Simulation summary

With HSE06, we obtain for orthorhombic thorium nitride fluoride (ThNF) [Pmmn] a magnetic moment per atom of 0.00 μB per atom. Calculations on orthorhombic SnAu2BaSe4 [I222] with PBE yield a magnetic moment per atom of 0.00 μB per atom. With HSE06, we obtain for shortite Na2Ca2C3O9 a magnetic moment per atom of 0.00 μB per atom. Calculations on tetragonal ZnNi9Ta2 [I4/mmm] with r2SCAN (remark: the magnetic order is undecided) yield a magnetic moment per atom of 0.02 μB per atom. Calculations on monoclinic ZrMg2Br6 [P2_1/m] with r2SCAN+rVV10 yield a magnetic moment per atom of 0.00 μB per atom. Calculations on TlMnCl4 [R-3] with r2SCAN yield a magnetic moment per atom of 0.67 μB per atom. With r2SCAN, we obtain for tetragonal Mo2W2K3O12 [P4/mmm] a magnetic moment per atom of 0.00 μB per atom. With r2SCAN+U, we obtain for NaCrF6 [R-3] (remark: the magnetic order is undecided) a magnetic moment per atom of 0.12 μB per atom. With r2SCAN+U, we obtain for AgNiCl4 [P1] a magnetic moment per atom of 0.00 μB per atom. Calculations on orthorhombic C2N2Cl2 [Immm] with r2SCAN+D4 yield a magnetic moment per atom of 0.00 μB per atom. Calculations on LaZnSb2 [P4/nmm] with r2SCAN+rVV10 yield a magnetic moment per atom of 0.00 μB per atom. Calculations on triclinic FeCsSi2O6 [P1] with r2SCAN+U yield a magnetic moment per atom of 0.00 μB per atom. With HSE06, we obtain for tetragonal MgKSb [P4/nmm] a magnetic moment per atom of 0.00 μB per atom. With r2SCAN, we obtain for cubic Rh3Hf [Pm-3m] a magnetic moment per atom of 0.00 μB per atom. Calculations on rhombohedral Ac3SbSe3 [R3c] with r2SCAN+rVV10 yield a magnetic moment per atom of 0.00 μB per atom. With r2SCAN+rVV10, we obtain for MgMnVTe3 [R3m] a magnetic moment per atom of 0.33 μB per atom. With r2SCAN+rVV10, we obtain for monoclinic Ir3SbS4 [C2] a magnetic moment per atom of 0.00 μB per atom. With PBE, we obtain for orthorhombic Sn6NiLu2 [Cmmm] a magnetic moment per atom of 0.00 μB per atom. Calculations on rhombohedral Tc3ReZrHf [R3m] with r2SCAN yield a magnetic moment per atom of 0.00 μB per atom. Calculations on trigonal Sb2Te2S [P-3m1] with r2SCAN+D4 yield a magnetic moment per atom of 0.00 μB per atom. Calculations on orthorhombic TiCrO4 [Cmmm] with r2SCAN yield a magnetic moment per atom of 0.33 μB per atom. Calculations on rhombohedral NiBO3 [R-3] with r2SCAN+rVV10 yield a magnetic moment per atom of 0.20 μB per atom. Calculations on monoclinic strontium metasilicate (SrSiO3) [Cm] with r2SCAN yield a magnetic moment per atom of 0.00 μB per atom. With r2SCAN, we obtain for Ba2OSe [R-3m] a magnetic moment per atom of 0.00 μB per atom.